Computed values

1. pristine (010) facet of Pnma NiSi (smallest lattice constant b), surface Ni atom (bonded to 4 Si, and to Si of the adsorbate; level with the adsorbate-free surface's top heavy atom) beside reacted SiCl2 (split into ClSi (on Ni and Si) and Cl (on Si)), θ = 0.89 nm⁻²: r²SCAN ΔSCF on r²SCAN+rVV10 geometries (remark: its lab check passed, but had no case like this; the thin slab distorts; the surface is metastable, as it has a lower form; other products may be lower) Ni 2p3/2 chemical shift referenced to the substrate's own Ni 2p3/2 line -0.42 eV, ΔBE_initial(Ni 2p3/2) vs. substrate peak -0.53 eV, final-state contribution to the Ni 2p3/2 core-level shift relative to the substrate peak 0.11 eV